Calculations on a Ga atom (bonded to 6 O; 2.44 Å from the defect) at interstitial H (charge +1; as a hydroxyl; nearest metals Ga at 2.4 Å, In at 2.6 Å, In at 2.6 Å, In at 2.9 Å and Ga at 3.2 Å) in amorphous oxide with a metal composition of In:Ga:Zn = 4:1:1 with LAK on r2SCAN geometries (remark: such values missed their lab check; a learned potential made the glass) yield a ⁷¹Ga quadrupolar coupling constant C_Q of 5.0 MHz.
Calculations on a Ga atom (bonded to 4 O; 3.71 Å from the defect) at an O vacancy holding two H (charge +2; as one H on metal and a hydroxyl; the missing O was bonded to 2 Ga and 2 Zn; nearest metals Ga at 1.8 Å, Zn at 2.6 Å, Zn at 2.9 Å, Ga at 3.0 Å and Zn at 3.1 Å) in a-GaZnO (Ga:Zn = 1:1) with LAK on r2SCAN geometries (remark: such values missed their lab check; a learned potential made the glass; the sign means little, as η is near 1) yield a ⁷¹Ga quadrupolar coupling constant C_Q of 11.5 MHz.
With r2SCAN with semicore states, we obtain for a Ga atom (bonded to 4 O at 1.81 to 1.88 Å) (the highest in coupling of 4 such) in amorphous InGaZnO4 of low density (5.24 g/cm³) (defect-free, quenched sample 3) (remark: such values missed their lab check; a learned potential made the glass; the sign means little, as η is near 1) a ⁷¹Ga quadrupolar coupling constant C_Q of 15.6 MHz.
Calculations on a Ga atom (bonded to 4 O; 3.77 Å from the defect) at an O vacancy (charge +2; the missing O was bonded to 3 Ga; nearest metals Ga at 1.7 Å, Ga at 1.9 Å, Zn at 3.1 Å, Zn at 3.3 Å and Ga at 3.4 Å) in amorphous oxide with a metal composition of In:Ga:Zn = 1:3:2 with HSE06 on r2SCAN geometries (remark: such values missed their lab check; a learned potential made the glass; includes a lasting rearrangement of the glass) yield a ⁷¹Ga quadrupolar coupling constant C_Q of -10.5 MHz.
With HSE06 on r2SCAN geometries, we obtain for a Ga atom (neighbours O at 1.82, 1.84, 1.89 and 2.02 Å; nearest metal Ga at 2.77 Å; 2.45 Å from the defect) at an O vacancy (charge +2; the missing O was bonded to 3 Ga; nearest metals Ga at 2.4 Å, Ga at 2.4 Å, Ga at 3.0 Å, Ga at 3.2 Å and Ga at 3.5 Å) in Ga2O3 with an amorphous structure (remark: such values missed their lab check; a learned potential made the glass; includes a lasting rearrangement of the glass) a ⁷¹Ga quadrupolar coupling constant C_Q of 50.6 MHz and an asymmetry parameter η of the electric field gradient tensor of 0.50.
Calculations on a Ga atom (with a share of the trapped electrons; neighbours O at 1.91, 1.96 and 1.99 Å; nearest metal Ga at 2.80 Å; 1.75 Å from the defect) at an O vacancy (charge 0; the missing O was bonded to 2 Ga and 2 Zn; nearest metals Ga at 1.5 Å, Ga at 1.7 Å, Zn at 2.5 Å, Zn at 2.6 Å and Ga at 3.3 Å) in a-GaZnO (Ga:Zn = 5:1) with LAK on r2SCAN geometries (remark: such values missed their lab check; a learned potential made the glass) yield a ⁷¹Ga quadrupolar coupling constant C_Q of -26.2 MHz and an asymmetry parameter η of the electric field gradient tensor of 0.57.
Calculations on a Ga atom (bonded to 4 O; 2.64 Å from the defect) at an O vacancy holding two H (charge 0; as two H on metals; the missing O was bonded to 3 In and 1 Ga; nearest metals Ga at 1.9 Å, In at 2.2 Å, In at 2.3 Å, In at 2.5 Å and In at 3.4 Å) in a-InGaO (In:Ga = 2:1) with HSE06 on r2SCAN geometries (remark: such values missed their lab check; a learned potential made the glass; the sign means little, as η is near 1) yield a ⁷¹Ga quadrupolar coupling constant C_Q of -18.3 MHz.
With LAK on r2SCAN geometries, we obtain for a Ga atom (bonded to 4 O at 1.82 to 1.91 Å) in a-GaZnO (Ga:Zn = 1:5) (pristine structure from quench run 2) (remark: such values missed their lab check; a learned potential made the glass) a ⁷¹Ga quadrupolar coupling constant C_Q of 13.8 MHz.